Calculated properties

We ran TM on monoclinic AuNi3In intermetallic (space group C2/m) (remark: doubtful: it includes the strain energy of another functional's geometry) and found that its formation energy per atom is 0.0 eV/atom. When trigonal Ti10Ga6C (titanium gallium carbide) (space group P-31m) is calculated with PBEsol, the formation energy per atom is -0.6 eV/atom. We ran rMS-RPBEl on cubic CrIr3 intermetallic (space group Pm-3m) (remark: doubtful: it includes the strain energy of another functional's geometry) and found that its formation energy per atom is -0.2 eV/atom. When tetragonal Hf4Fe intermetallic (space group I4/m) is calculated with PBEsol, the formation energy per atom is -0.1 eV/atom. We ran r2SCAN on orthorhombic TaNb2Ru5 intermetallic (space group Pbam) and found that its formation energy per atom is -0.3 eV/atom. We ran r2SCAN on triclinic SiCO4 (space group P1) and found that its formation energy per atom is -1.9 eV/atom. We ran PET-OMAD-S (machine-learned potential) on trigonal SnCsSbBr6 (space group P312) and found that its formation energy per atom is -1.1 eV/atom. When monoclinic ZnHg2STe2 (space group Cm) is calculated with N12, the formation energy per atom is -0.2 eV/atom. We ran PBEsol on tetragonal Al4Ir8WMo2Nb (space group I4/mmm) and found that its formation energy per atom is -0.7 eV/atom. We ran r2SCAN+D3(BJ)+SOC on orthorhombic TaWS4 (tantalum tungsten sulfide) (space group Pmmn) and found that its formation energy per atom is -1.1 eV/atom. We ran r2SCAN on monoclinic RhCuSe4 (rhodium copper selenide) (space group P2/m) and found that its formation energy per atom is -0.3 eV/atom. We ran optB88-vdW on monoclinic WTaS2Se2 (space group Cm) (remark: doubtful: it includes the strain energy of another functional's geometry) and found that its formation energy per atom is -0.9 eV/atom. When hexagonal NbCoP (niobium cobalt phosphide) (space group P-62m) is calculated with PET-OMat-S (machine-learned potential), the formation energy per atom is -0.8 eV/atom. When V2Pt3Zn (space group P4/mmm) is calculated with r2SCAN (remark: doubtful: it includes the strain energy of another functional's geometry), the formation energy per atom is -0.6 eV/atom. When monoclinic Ti3VPd8 intermetallic (space group C2/m) is calculated with r2SCAN, the formation energy per atom is -0.6 eV/atom. When Sc2Pt3Sn (space group P-3m1) is calculated with SevenNet-l3i5 (machine-learned potential), the formation energy per atom is -1.1 eV/atom.